DFT results

Calculations on the (105) facet of BeCo2 (I4/mmm) with DFT-r2SCAN yield an E_surf of 2.72 J m⁻².

With r2SCAN+rVV10, we obtain for BeCu2SiS4 (I-42m) an elongation of the equilibrium morphology of 1, a flatness of the equilibrium crystal habit of 1.01, a Wulff area ratio A_{hkl}/A_total for the dominant form of 37 %, an area-weighted mean surface energy from the Wulff construction of 0.783 J m⁻², a formation energy of a 5-nanometer particle of -0.609 eV/atom and a sphericity Ψ of the equilibrium particle shape of 0.95.